Compound	Symmetry	Case	Theory	Remark	Result
bare GaAs(110)	-	etch step (*AsH)(*Br)2GaBr → the surface without it + GaBr3(g) (GaBr3 leaving; once the site has reacted with 3 HBr), 1.35 nm² cell	rev-vdW-DF2//r2SCAN+rVV10	not checked against measurements	reaction energy (to the separated products) 1.31 eV
monoclinic HfO2	P21/c	F on O's site next to Nb on Hf's site, charge -1, spin 1/2, on the O site with 3 Hf at a mean 2.08 Å, about C1 symmetry, nucleus: Hf with 6 O at 2.04 to 2.20 Å and 1 F at 2.22 Å, 3.58 Å from the atom with the most spin	PBEsol on HSE06 geometries	this charge is never the stable one	net spin on the atom (in its Voronoi cell) 0.002 electrons
the gas-phase ion-pair formation e⁻ + Mg(NMe2)(OH) → Mg(OH)⁻ + NMe2⁺ (rearranged) + e⁻	-	-	r2SCAN-D4//ωB97X-D3(BJ)	not checked against measurements	thermochemical threshold energy at 0 K 7.53 eV
clean Rh(111)	-	ordered monolayer of the phosphonic acid C10H6F17O3P (R-PO(OH)2 → RPO3* + H2, R = 1H,1H,2H,2H-perfluorodecyl), molecular coverage 3.22 nm⁻², 2 per periodic cell	optB88-vdW on rev-vdW-DF2 geometries	not checked against measurements; noisy by about 0.05 eV	work function of the uncoated surface 5.46 eV
polar orthorhombic HfO2 with Ti substituting for 12.5% of the cations	-	(111) film, +2% biaxial strain, Hf28Ti4O64 SQS cell, homogeneous polarization switching with polar and spacer layers interchanged	HSE06 on r2SCAN+rVV10 geometries	-	computed band gap (at the transition state) 5.00 eV
breakdown of I2 already adsorbed on mixed silicon/titanium-terminated Ti5Si3(0001) into 2 adsorbed iodine atoms	-	-	r2SCAN+rVV10//rev-vdW-DF2	the same calculation in rev-vdW-DF2 missed its lab check; run without spin, with rev-vdW-DF2's change with spin added; the program warned about an electronic state; no saddle was found on the path; a reactant or product has no intact minimum	energy of the proposed path's top relative to the gas-phase reactant -2.68 eV
α-Al2O3	R-3c	Ge on Al's site next to Zn on Al's site, charge -1, spin 1/2, about C3 symmetry, nucleus: O with 4 Al at 1.83 to 2.00 Å, 4.24 Å from the atom with the most spin, mean of 3 alike	DFT-HSE06	this charge is never the stable one	principal ¹⁷O hyperfine value (smallest in size) -5.41 MHz; principal ¹⁷O hyperfine value (middle in size) -5.47 MHz; principal ¹⁷O hyperfine value (largest in size) -7.79 MHz; core-polarization part of the isotropic ¹⁷O hyperfine coupling 0.44 MHz
bare (0001) face of beta-Si3N4	-	C atom (bonded to 2 F and C) of intact adsorbed hexafluorobutadiene, surface coverage 0.67 nm⁻²	r2SCAN on r2SCAN+rVV10 geometries	the surface is metastable, as it has a lower form; at best metastable, as a reacted form is lower	Bader charge of C (ground state) 1.22 e